First-principles data

Q: What does PBEsol on HSE06 geometries give for a defect pair of P at the Si position and P at the Si position in tetragonal HfSiO₄ (I4₁/amd, no. 141) (charge +1, spin 1/2, about C1 symmetry, nucleus: O with 1 P at 1.61 Å and 2 Hf at 2.23 to 2.28 Å, 1.61 Å from the atom with the most spin) (remark: this charge is never the stable one)?
A: The isotropic ¹⁷O hyperfine coupling a is -17.7 MHz, the axial ¹⁷O hyperfine coupling b (A∥ = a + 2b) is -3.90 MHz, the quadrupole coupling eQVzz/h of ¹⁷O is -5.49 MHz and the net spin on the atom (in its Voronoi cell) is 0.026 electrons.

Task: estimate the r2SCAN+rVV10 on r2SCAN geometries result for one impact of a neutral 25 eV Ar atom on Cl-Si(111) with one Si-Cl bond on each topmost Si atom (normal incidence, aimed 0.1 Å from the highest Si atom, on a line passing 0.10 Å from an Cl 2.1 Å above the top and 0.10 Å from an Si at the top, slab at 0 K, at the moment of greatest force on the projectile) (remark: not checked against measurements; one trajectory, not a mean).
Answer: potential energy (relative to the slab at rest and the projectile far away) 13.52 eV

Q: What does RPBE on r2SCAN geometries give for La on Cu's site in amorphous Cu50Ta50 (mean over sites) (remark: not checked against measurements; a learned potential made the glass; only 1 site gave a value; sites were chosen for an easy hop of the host's atom)?
A: The barrier to hop into a neighbouring Cu vacancy is 0.10 eV.

Q: What does BEEF-vdW on rev-vdW-DF2 geometries give for an ordered monolayer of the phosphonic acid C8H19O3P (R-PO(OH)2 → RPO3H* + ½ H2, R = octyl) on bare CoSi2(111), ending in a Si-Co-Si trilayer (areal density 3.28 nm⁻², 2-molecule supercell) (remark: not checked against measurements; includes a rearrangement of the surface)?
A: The reaction energy per molecule (from the uncoated surface and the gas, negative if favourable) is -2.12 eV.

Task: estimate the r2SCAN+rVV10 result for rutile SnO₂(110) with 14.0 H/nm² adsorbed on the clean surface (surface area of 1.29 nm² per cell) (remark: a rebuilt layer, which a real surface needn't reach; electrons probably enter the slab's conduction band, so it's sensitive to the cell and method; from a provisional projection; sensitive to the slab's thickness).
Answer: mean ICOHP of the intact back bonds to Sn before the modification (surface O bonded to 1 H of the added atoms) -5.48 eV and mean ICOHP of the intact back bonds to Sn after the modification (surface O bonded to 1 H of the added atoms) -3.58 eV

Task: estimate the DFT-r2SCAN result for Y at the Σ17 (530)[001] symmetric tilt grain boundary in bcc Mo (one solute atom per 0.87 nm²) (remark: not checked against measurements).
Answer: free-surface segregation energy from a substitutional site in bulk Mo (negative if bound) (solute at its most stable site on either fracture surface) -3.55 eV

Q: What does RPBE//rev-vdW-DF2 give for I transfer from adsorbed MoOI₃ to the Mo/Si-terminated tetragonal MoSi₂(110) surface to give MoOI₂* and I* (remark: this method puts whole depositions too far uphill)?
A: The reaction energy (each species adsorbed separately) is 0.14 eV.

Q: What does ωB97M-V/SMD//B3LYP-D4 give for the aqueous cleavage of the Ga-Sb bond of Ga(OH)2(H2O)-SbH2 (a cluster model of GaSb) by HBr (3 further explicit waters, etchant at 1 mol/L, its parts already together, a path on which the metal first binds the new group) (remark: this method missed its lab check; the metal has fewer neighbors than in many solids, so may react far more easily than its film; the metal may hold too few waters; ωB97M-V's barriers on metals are below measured ones)?
A: The gas-phase electronic part of the Gibbs energy barrier at 25 °C is 141.8 kJ/mol, the continuum solvation part of the Gibbs energy barrier at 25 °C is -27.5 kJ/mol, the zero-point part of the Gibbs energy barrier at 25 °C is -12.5 kJ/mol, the thermal enthalpy part of the Gibbs energy barrier at 25 °C is -3.1 kJ/mol and the entropic (-TΔS) part of the Gibbs energy barrier at 25 °C is 8.3 kJ/mol.

Q: What does rev-vdW-DF2 give for an ordered monolayer of the amine C10H6F17N (R-NH2 → RNH2*, R = 1H,1H,2H,2H-perfluorodecyl) on bare AlN(10-10) (2.59 molecules per nm², 2 per cell) (remark: this kind of calculation missed its lab check; such changes were mostly too negative; protons moved, so the layer isn't quite the equation's product)?
A: The change in work function on coating (the step in the vacuum level, with no band bending) is -0.57 eV.

Q: What does DFT-r2SCAN give for an O atom (bonded to 1 In and 3 Zn; 2.68 Å from the defect) at interstitial H (charge +1; as a hydroxyl; nearest metals Zn at 2.4 Å, Zn at 2.5 Å, Zn at 2.5 Å, Zn at 2.6 Å and Zn at 2.6 Å) in a-In-Zn-O (cation ratio In:Zn = 1:5) (remark: such values missed their lab check; a learned potential made the glass; includes a lasting rearrangement of the glass)?
A: The quadrupole coupling C_Q of ¹⁷O is 4.30 MHz and the field-gradient asymmetry η is 0.44.

Q: What does DFT-r2SCAN give for an O atom (bonded to 2 Ga and 1 Zn; 2.95 Å from the defect) at an O vacancy holding one H (charge -1; as H on metal; the missing O was bonded to 3 Ga; nearest metals Ga at 1.6 Å, Ga at 1.7 Å, Ga at 2.2 Å, Zn at 3.3 Å and Ga at 3.5 Å) in a-Ga-Zn-O (cation ratio Ga:Zn = 2:1) (remark: such values missed their lab check; a learned potential made the glass; metals trap two of the electrons; the sign means little, as η is near 1)?
A: The quadrupole coupling C_Q of ¹⁷O is 5.60 MHz and the field-gradient asymmetry η is 0.98.

Q: What does DFT-r2SCAN give for a Ga atom (bonded to 5 O; 2.89 Å from the defect) at interstitial H (charge +1; as a hydroxyl; nearest metals In at 2.5 Å, In at 2.6 Å, Ga at 2.9 Å, In at 3.2 Å and In at 3.5 Å) in low-density a-InGaZnO₄ (ρ = 5.53 g/cm³) (remark: such values missed their lab check; a learned potential made the glass)?
A: The quadrupole coupling C_Q of ⁷¹Ga is 5.6 MHz and the field-gradient asymmetry η is 0.81.

Task: estimate the r2SCAN ΔSCF on r2SCAN+rVV10 geometries result for a Cl atom (in Cl3Si; bonded to Si, and to W of the surface; one of 2 alike) of the adsorbed product of the step SiCl4 → SiCl3* + Cl* on clean W(110) surface (adsorption density 0.88 nm⁻²) (remark: its lab check passed, but had no case like this; the product may have lower forms).
Answer: core-level Cl 2p3/2 binding energy (from the Fermi level, calibrated to one measured line) 199.28 eV

Q: What does LAK on r2SCAN geometries give for a Ga atom (bonded to 4 O; 3.75 Å from the defect) at an O vacancy (charge +2; the missing O was bonded to 2 In and 1 Ga; nearest metals Ga at 2.0 Å, In at 2.1 Å, In at 2.5 Å, In at 3.0 Å and In at 3.2 Å) in a-In-Ga-O (cation ratio In:Ga = 1:2) (remark: such values missed their lab check; a learned potential made the glass; the sign means little, as η is near 1)?
A: The quadrupole coupling C_Q of ⁷¹Ga is -17.6 MHz.

Task: estimate the binary-encounter-Bethe (BEB) theory on G0W0 levels//ωB97X-D3(BJ) result for gaseous Al(hfac) (name: (hexafluoroacetylacetonato)aluminium) (remark: not checked against measurements).
Answer: total electron-impact ionization cross section at 10 eV 0.481 Å², total electron-impact ionization cross section at 12 eV 1.18 Å², total electron-impact ionization cross section at 15 eV 2.36 Å², total electron-impact ionization cross section at 20 eV 5.24 Å², total electron-impact ionization cross section at 30 eV 11.2 Å² and total electron-impact ionization cross section at 50 eV 17.5 Å²

Task: estimate the r2SCAN+rVV10 result for a surface O atom (bonded to 2 Y, and to Si of the adsorbate; 0.1 Å above the adsorbate-free surface's top heavy atom) beside reacted SiMe3Cl (split into C3H9Si (on O) and Cl (on Y)) on hydroxylated bixbyite Y2O3(111), with 3.1 bridging OH per nm² (coverage 0.52 per nm²) (remark: other products may be lower).
Answer: shortest bond length O-Y 2.33 Å, longest bond length O-Y 2.45 Å and bond length O-Si (to the adsorbate) 1.64 Å